DFT results

formula	symmetry	theory	remark	SrCu₂Si₂–LaCu₂Si₂ mixing energy (I4/mmm endmembers as reference) [meV atom⁻¹]
Cu₄LaSrSi₄	Cmmm	WC	doubtful: it includes the strain energy of another functional's geometry	2.144